Simulation summary

MACE-MPA-0+D3(BJ) (machine-learned potential) gives SnPtS4 (P2/m, #10) a bulk modulus K of 51 GPa.